Computed values

Hf0.5Zr0.5O2 (polar orthorhombic, Pca2_1) co-doped with Y on 6.25% and Sc on 6.25% of cation sites, with charge-compensating vacancies on 3.12% of the O sublattice, stress-free, one quasi-random Hf14Zr14Y2Sc2O62 cell, single domain, axis 1 the long one and 3 along the polarization as counted from fluorite
functional: PBEsol
remark: not checked against measurements; the polar phase is strongly distorted
piezoelectric constant d31: 21.2 pm/V
piezoelectric constant d32: -7.3 pm/V
piezoelectric constant d15: 8.6 pm/V
piezoelectric constant d24: 30.8 pm/V